compound  symmetry  case  method  remark  result
silver indium aluminum oxide AgInAl2O4  P-6m2  -  MACE-MPA-0 (machine-learned potential)  -  lowest optical phonon at the zone centre (negative if imaginary) 53.88 cm⁻¹
C7H5IO2  P2_1  at 4.5 GPa  r2SCAN+D3(BJ)  -  lowest optical phonon at the zone centre (negative if imaginary) 42.44 cm⁻¹
intermetallic La2NiCu  Fm-3m  -  SevenNet-0 (machine-learned potential)  -  lowest optical phonon at the zone centre (negative if imaginary) 20.90 cm⁻¹
ZrTi2Pt3Si3  P3m1  -  PET-OMat-S+D3(BJ) (machine-learned potential)  -  lowest optical phonon at the zone centre (negative if imaginary) 72.80 cm⁻¹
PbSn2Se2Te  P3m1  -  PET-OMAD-S (machine-learned potential)  -  lowest optical phonon at the zone centre (negative if imaginary) 32.30 cm⁻¹
MgMn2SeTe2  Immm  -  r2SCAN  not the ground state  lowest optical phonon at the zone centre (negative if imaginary) 70.51 cm⁻¹
intermetallic HfPdCdAl  F-43m  -  HISS  -  lowest optical phonon at the zone centre (negative if imaginary) 91.05 cm⁻¹
La4Zn3Cu  Pmm2  -  PET-OMat-S (machine-learned potential)  -  lowest optical phonon at the zone centre (negative if imaginary) 24.34 cm⁻¹
copper nickel selenide CuNi2Se4  C2/m  -  MACE-MPA-0 (machine-learned potential)  -  lowest optical phonon at the zone centre (negative if imaginary) 69.03 cm⁻¹
cesium aluminum hydride Cs2AlH5  P4/mmm  -  SevenNet-l3i5 (machine-learned potential)  -  lowest optical phonon at the zone centre (negative if imaginary) -333.5 cm⁻¹
C8H7NO2  P2_1  at 0.5 GPa  PET-MAD-S 1.6+D3(BJ) (machine-learned potential)  -  lowest optical phonon at the zone centre (negative if imaginary) 49.73 cm⁻¹
rhodium aluminum silicide Rh2Al2Si  P-3m1  -  PBEsol  -  lowest optical phonon at the zone centre (negative if imaginary) 191.6 cm⁻¹
Cu2GeS2Te  Imm2  -  SG4  -  lowest optical phonon at the zone centre (negative if imaginary) 63.98 cm⁻¹
cesium rubidium lanthanum oxide CsRbLa2O4  P-6m2  -  PBEsol  -  lowest optical phonon at the zone centre (negative if imaginary) 34.78 cm⁻¹; mean electronic relative permittivity 4.047; onset of strong absorption (10 per μm) 4.128 eV; reflectance at 589 nm 13.28 %; refractive index at 589 nm 2.147; extinction coefficient at 589 nm 0.000
Au4Pd4Ge  I4/mmm  -  PBEsol  -  lowest optical phonon at the zone centre (negative if imaginary) 71.06 cm⁻¹
cesium indium hydride Cs2InH5  P4/mmm  -  r2SCAN  -  lowest optical phonon at the zone centre (negative if imaginary) 44.70 cm⁻¹
intermetallic Sc2MnNi2  Immm  -  MACE-MPA-0 (machine-learned potential)  not the ground state  lowest optical phonon at the zone centre (negative if imaginary) 128.1 cm⁻¹
intermetallic EuCu2Al  R-3m  -  r2SCAN  -  lowest optical phonon at the zone centre (negative if imaginary) 75.63 cm⁻¹
Sn2N2Se  P6_3/mmc  -  PBEsol  -  lowest optical phonon at the zone centre (negative if imaginary) -40.61 cm⁻¹
titanium palladium germanide TiPdGe  P-6m2  -  SevenNet-0 (machine-learned potential)  -  lowest optical phonon at the zone centre (negative if imaginary) 79.05 cm⁻¹
iron oxide Fe6O  P-31m  -  PBEsol  -  lowest optical phonon at the zone centre (negative if imaginary) 94.24 cm⁻¹
cubic YSn3  -  -  PBEsol  -  lowest optical phonon at the zone centre (negative if imaginary) 76.09 cm⁻¹
Mn2AlGa  P4/mmm  -  PBEsol  -  lowest optical phonon at the zone centre (negative if imaginary) 193.0 cm⁻¹
RhB  P63/mmc  -  PBEsol  -  lowest optical phonon at the zone centre (negative if imaginary) 214.6 cm⁻¹
Ga3Al4P6N  R3m  -  PET-MAD-S 1.6 (machine-learned potential)  -  lowest optical phonon at the zone centre (negative if imaginary) 47.35 cm⁻¹
Lu4P3Bi  Pm-3m  -  MACE-MPA-0 (machine-learned potential)  -  lowest optical phonon at the zone centre (negative if imaginary) 44.55 cm⁻¹
HfGeSi2O8  I-4m2  -  PBEsol  -  lowest optical phonon at the zone centre (negative if imaginary) -68.48 cm⁻¹; mean electronic relative permittivity 4.378; long-wavelength refractive index (mean over directions) 2.092
Ag2Bi2O2SSe  P4mm  -  rev-vdW-DF2  -  lowest optical phonon at the zone centre (negative if imaginary) 29.00 cm⁻¹
Au2SiSe2S  Cmc21  -  MACE-MPA-0 (machine-learned potential)  doubtful: it relaxed to a cell whose proportions differ from the given one's by over 8%  lowest optical phonon at the zone centre (negative if imaginary) 26.00 cm⁻¹
HfMgTi2Sb2  I4mm  -  PBEsol  -  lowest optical phonon at the zone centre (negative if imaginary) 72.50 cm⁻¹
Cs2PbCl5Br  I4mm  -  PET-MAD-S 1.6 (machine-learned potential)  -  lowest optical phonon at the zone centre (negative if imaginary) 41.07 cm⁻¹
platinum copper fluoride PtCuF4  Immm  -  SevenNet-0 (machine-learned potential)  -  lowest optical phonon at the zone centre (negative if imaginary) -63.05 cm⁻¹